## cubic NaCaCoH₆ (sodium calcium cobalt hydride) in F4̄3m
HSEsol results
calculated band gap: 4.31 eV

## SrPd2Sb in Pnma, (010) surface, 10.6 Å film
HSE06 hybrid DFT results
calculated band gap: 0.00 eV

## trigonal Hf-Pd-In compound Hf₂Pd₃In in P3̄m1
r2SCAN+rVV10 results
calculated band gap: 0.00 eV

## orthorhombic SrNiF₄ (strontium nickel fluoride) in Cmc2₁, (010)-oriented surface, 7.2 Å slab
HSE06 hybrid DFT results
remark: not the ground state
calculated band gap: 5.74 eV

## tetragonal HfZr₂Ti₂N₅ (hafnium zirconium titanium nitride) in I4mm, (110)-oriented surface, 4.4 Å slab
r2SCAN meta-GGA results
calculated band gap: 0.00 eV

## tetragonal SrPdTe (strontium palladium telluride) in I4₁md
r2SCAN+rVV10 results
calculated band gap: 0.22 eV

## monoclinic CoVS₃ (cobalt vanadium sulfide) in P2₁/m, (100)-oriented surface, 17.5 Å slab
r2SCAN+rVV10 results
calculated band gap: 0.00 eV

## CaCu4Zn4, (101) film, about 11 Å thick (on the ordered crystal's own axes), with Au for the outermost Cu
HSE06 hybrid DFT results
calculated band gap: 0.00 eV

## (010)-oriented monoclinic Ca-Pd-Ga compound Ca₂Pd₂Ga surface in C2/c, 11.3 Å slab
r2SCAN+D3(BJ) results
calculated band gap: 0.00 eV

## monoclinic ordered Si₀.₅Sn₀.₅ in C2
optB88-vdW results
calculated band gap: 0.31 eV

## (101̄0)-oriented hexagonal Ti-Ni-Al compound Ti₂NiAl₃ surface in P6₃/mmc, 13.2 Å slab
HSE12s results
calculated band gap: 0.00 eV

## monoclinic Sb₂OSSe in C2/m, isolated sheet, 1-layer
HSE06+D3 results
calculated band gap: 2.48 eV

## PdAu3 in P63/mmc, (0001) surface, 9.4 Å film
HSE06 hybrid DFT results
calculated band gap: 0.00 eV

## monoclinic RhRb₃ClF₅ in Cm
rev-vdW-DF2 results
calculated band gap: 1.94 eV

## (0001)-oriented D024 Pt₃Zr surface in P6₃/mmc, 20.8 Å slab
HSE06 hybrid DFT results
calculated band gap: 0.00 eV

## (110)-oriented orthorhombic La-Rh-Sn compound La₂RhSn₄ surface in Amm2, 4.8 Å slab
HSE12s results
calculated band gap: 0.00 eV

## Cd2Zn2Te3S in Cm
HSE06 hybrid DFT results
calculated band gap: 1.20 eV

## tetragonal YbAg₂Si₂ (ytterbium silver silicide) in I4/mmm, (100)-oriented surface, 4.1 Å slab
DFT (PBEsol) results
calculated band gap: 0.00 eV

## La-Bi compound LaBi₃, film with its surfaces parallel to the (100) planes, t_film ≈ 9 Å, surface ∥ parent {110}_tet
HSE06 hybrid DFT results
calculated band gap: 0.00 eV

## CsRhSe2 in R-3m
DFT (PBEsol) results
calculated band gap: 0.74 eV

## rhombohedral GeCr₂VS₆ in R3
DFT (PBEsol) results
calculated band gap: 0.00 eV

## Au in Fm-3m, (11-20) surface, 10.3 Å film
TM results
calculated band gap: 0.00 eV
measured: bulk Au (Fm-3m): band gap 0 eV (a metal, no gap)

## tetragonal Fe₃AlSi₂ (iron aluminum silicide) in P4/mmm
HSE12s results
calculated band gap: 0.00 eV

## (100)-oriented double perovskite AuAgCs₂Cl₆ surface in I4/mmm, 3.6 Å slab
HISS+SOC results
calculated band gap: 3.21 eV